Crystal; Symmetry; System; Functional; Remark; Result
outward carbon transport at the (0001)-oriented titanium surface; -; 1.9 C atoms/nm², from its most stable site 2.15 to 4.3 Å deep to that up to 2.15 Å deep; r²SCAN+rVV10 on rescaled rev-vdW-DF2 geometries; "the same calculation in rev-vdW-DF2 missed its lab check; magnetic, but relaxed without spin; a whole plane shifted sideways, so it may depend on the slab's size"; overall classical barrier height (ZPE excluded) 1.87 eV
hafnon (HfSiO₄); -; complex formed by B incorporated on the Si sublattice and a H interstitial, charge +1, spin 1/2, about C1 symmetry, nucleus: Si with 4 O at 1.62 to 1.63 Å, 3.2 Å from the atom with the most spin; hybrid DFT (HSE06); the isotropic part lacks core polarization; "isotropic hyperfine constant a(²⁹Si) 1.02 MHz; b(²⁹Si) (A∥ = a + 2b) -0.36 MHz"
GaSb (F-43m) with Ge replacing 1.56% of the Ga atoms (2.7×10²⁰ cm⁻³); -; periodic array of neutral dopants, at the undoped r2SCAN+rVV10 lattice, no spin-orbit coupling; DFT (r2SCAN); not checked against measurements; "L-valley energy relative to the conduction band minimum in the undoped host 0.194 eV; undoped-host conduction valley offset from the CBM at 0.81 along Γ→X 0.558 eV"
initially bare Rh(100), after adsorbing 20.9 Cl per nm²; -; 1.15 nm² cell; r²SCAN+rVV10; "a rebuilt layer, which a real surface needn't reach; from a provisional projection; its electronic state is in doubt; r2SCAN+rVV10's magnetism here may be an artefact"; "back-bond strength as mean ICOHP before modification, Rh–Rh bonds that stay intact at surface Rh bonding to 2 added Cl -1.30 eV; back-bond strength as mean ICOHP after modification, intact Rh–Rh bonds of surface Rh bonded to 2 added Cl -1.41 eV"
a shorted capacitor of polar (Pca21) HfO2 (111) between Au(111) electrodes; -; 6 cation planes thick, fcc Au strained to fit the film, abrupt single-domain model, polarization counted from cubic fluorite, planes counted from the interface that the polarization points away from; r²SCAN+rVV10; "not checked against measurements; the electrode is strained by up to 7.7%; an electrode reconstructed"; "Fermi-level density of states of cation layer 1 0.015 per eV per cation; Fermi-level density of states of cation layer 2 0.00089 per eV per cation; Fermi-level density of states of cation layer 3 5.5e-05 per eV per cation; Fermi-level density of states of cation layer 4 8.8e-05 per eV per cation; Fermi-level density of states of cation layer 5 0.0016 per eV per cation; Fermi-level density of states of cation layer 6 0.035 per eV per cation"
Sb-doped (101̄1)[12̄10] symmetric tilt GB in hcp Ru; -; substituting on the most open Ru site, one solute atom per 0.66 nm²; DFT (r2SCAN); this method missed its lab check; segregation energy ΔE_seg from a bulk Ru substitutional site (negative if bound) -0.12 eV
MgZnSe₂; P4̄m2; Ru incorporated on the Mg sublattice, an ordered alloy; r²SCAN+rVV10; -; "d_NN(Ru–Se) at q = +2 2.39 angstrom; Ru dopant offset from the lattice site at q = +2 0.01 angstrom; d_NN(Ru–Se) at q = +1 2.44 angstrom; Ru dopant offset from the lattice site at q = +1 0.03 angstrom; d_NN(Ru–Se) at q = 0 2.56 angstrom; Ru dopant offset from the lattice site at q = 0 0.00 angstrom"
(101) surface of α-cristobalite SiO₂ with 4.9 Q³ silanols/nm²; -; "band of the rock of CH3 bonded to N (the 2nd highest in wavenumber of 3 such; 3 modes per cell) at the reacting site after the step B-O-H* + Hf(NMe2)4 → B-O-Hf(NMe2)3* + HNMe2 (earlier: BCl3 binds at O-H and loses Cl as HCl, then H2O replaces the grafted group's Cl with OH, releasing HCl (twice)), 1.6 nm² cell"; rev-vdW-DF2; "not checked against measurements; the product may have lower forms"; surface-normal component of the infrared intensity per cell 2.9 km/mol